At the DFT-r2SCAN level, orthorhombic SrAu2Si [Cmcm] shows a modulus of rigidity (G) of 28.2 GPa, an elastic modulus of 74.6 GPa, a ν of 0.32, a ρ_calc of 9.79 g cm⁻³, an inverse volume compressibility of 66.2 GPa and an elastic anisotropy index Aᵁ of 1.5.
At the DFT-r2SCAN level, tetragonal Ir4PtIn5 [P4/mmm] shows a modulus of rigidity (G) of 66.1 GPa, an elastic modulus of 178 GPa, a ν of 0.34, a ρ_calc of 15.1 g cm⁻³, an inverse volume compressibility of 191 GPa and an elastic anisotropy index Aᵁ of 0.38.
At the r²SCAN+U level, Mn3Cr2Ti(PO4)6 [P1] shows a modulus of rigidity (G) of 50.8 GPa, an elastic modulus of 136 GPa, a ν of 0.34, a ρ_calc of 3.46 g cm⁻³, an inverse volume compressibility of 135 GPa and an elastic anisotropy index Aᵁ of 0.25.
At the DFT-r2SCAN level, tetragonal Ba3In2O5F2 [I4/mmm] shows a modulus of rigidity (G) of 39.0 GPa, an elastic modulus of 103 GPa, a ν of 0.32, a ρ_calc of 6.29 g cm⁻³, an inverse volume compressibility of 96.0 GPa and an elastic anisotropy index Aᵁ of 0.37.